In₂BiTe (001) in Cmcm (15.3 Å thick layer) was studied in PBEsol, where its workfunction equals 4.33 eV. V₂W₅ (001) in C2/m (13.7 Å thick layer) was studied in HISS, where its workfunction equals 3.91 eV. Fe₃S (100) in I4̄ (8.9 Å thick layer) was studied in PBEsol, where its workfunction equals 4.48 eV. NbWAl₆ (010) in C2/m (9.7 Å thick layer) was studied in r²SCAN, where its workfunction equals 4.45 eV. Within r²SCAN+SOC, Ta₃Nb₂VC₆ (010) in C2/m (4.7 Å thick layer) is found to have a workfunction of 4.07 eV. The (11-20) surface of BaYZn2Ge2 in P-3m1 (4.2 Å film) was studied in r²SCAN+SOC, where its workfunction equals 3.21 eV. palladium(II) selenide (112̄0) in R3m (10.6 Å thick layer) was studied in rMS-RPBEl, where its workfunction equals 5.02 eV. The (111) surface of Mn3Pt in Pm-3m (8.3 Å film) was studied in PBEsol (remark: doubtful), where its workfunction equals 5.18 eV. Within HSE06, V₂Ru (101̄0) in P3̄m1 (10.9 Å thick layer) is found to have a workfunction of 4.15 eV. Within HSE06, the (101) surface of Zr4NbGa3 in I4/mcm (4.7 Å film) is found to have a workfunction of 3.53 eV. Within HSE06, the (110) surface of V2Rh3 in Immm (8.6 Å film) is found to have a workfunction of 4.78 eV. RhNiP (101̄0) in P6̄2m (15.3 Å thick layer) was studied in HSE06, where its workfunction equals 4.95 eV. Within HSE06, a (100) film of NbPt3 (about 9 Å thick) is found to have a workfunction of 5.00 eV. Mg₂Sc₆N (111) in Fm3̄m (20.9 Å thick layer) was studied in PBEsol, where its workfunction equals 3.99 eV. Within HSE06, the (100) surface of BaPt2Zn2 in I4/mmm (8.6 Å film) is found to have a workfunction of 3.29 eV. Within PBEsol, RhCu₃ (100) in I4/mmm (3.7 Å thick layer) is found to have a workfunction of 4.93 eV.